First-principles data

We ran r2SCAN+rVV10 on the cadmium beryllium telluride Cd3BeTe4 [P-43m, No. 215] and found that its density is 5.71 g/cc, its decomposition energy (negative if stable) is 30 meV/atom and its cohesive energy of the solid is 2.71 eV atom⁻¹. When Sr2YBiO6 [Fm-3m] is calculated with DFT-r2SCAN, the density is 6.18 g/cc, the decomposition energy (negative if stable) is 93 meV/atom and the cohesive energy of the solid is 5.28 eV atom⁻¹. When NaInO2 (sodium indate) [R-3m, No. 166] is calculated with DFT-r2SCAN, the density is 5.70 g/cc, the decomposition energy (negative if stable) is -171 meV/atom and the cohesive energy of the solid is 4.17 eV atom⁻¹. We ran DFT-r2SCAN on Cs2LiTlF6 [Fm-3m] and found that its density is 5.83 g/cc, its decomposition energy (negative if stable) is 19 meV/atom and its cohesive energy of the solid is 3.71 eV atom⁻¹. When KTaF6 (potassium hexafluorotantalate(V)) [Fm-3m, No. 225] is calculated with DFT-PBEsol, the density is 2.94 g/cc.